Computed values

DFT (PBE) predicts that Ag2CdSiSe4 (No. 40) has a total energy with respect to the I-4-ordered phase of 8.071 meV per atom.
DFT (PBEsol) predicts that zinc thiogallate (ZnGa2S4) (No. 39) (remark: doubtful: it includes the strain energy of another functional's geometry) has a total energy with respect to the I-4-ordered phase of 14.09 meV per atom.
TPSS predicts that cadmium indium sulfide (CdIn2S4) (No. 42) (remark: doubtful: it includes the strain energy of another functional's geometry) has a total energy with respect to the I-4-ordered phase of 3.035 meV per atom.
SevenNet-l3i5+D3(BJ) (machine-learned potential) gives Sn2Ge5Si (Aem2) a total energy with respect to the I-4-ordered phase of 3.015 meV per atom.
PET-OMat-S (machine-learned potential) predicts that ZIS (ZnIn2S4) (No. 42) has a total energy with respect to the I-4-ordered phase of -1.550 meV per atom.
PET-MAD-S 1.6 (machine-learned potential) predicts that Ag2GaAlS4 (No. 42) has a total energy with respect to the I-4-ordered phase of 28.14 meV per atom.
DFT (PBEsol) predicts that cadmium indium selenide (CdIn2Se4) (No. 39) has a total energy with respect to the I-4-ordered phase of 11.05 meV per atom.
HSEsol gives zinc aluminum selenide (ZnAl2Se4) (No. 40) (remark: doubtful: it includes the strain energy of another functional's geometry) a total energy with respect to the I-4-ordered phase of 20.97 meV per atom.
PET-OMat-S (machine-learned potential) predicts that LiCuGa2S4 (Fmm2) has a total energy with respect to the I-4-ordered phase of 10.77 meV per atom.
DFT (r2SCAN) predicts that Be2SnSiN4 (No. 39) (remark: doubtful: it includes the strain energy of another functional's geometry) has a total energy with respect to the I-4-ordered phase of 49.79 meV per atom.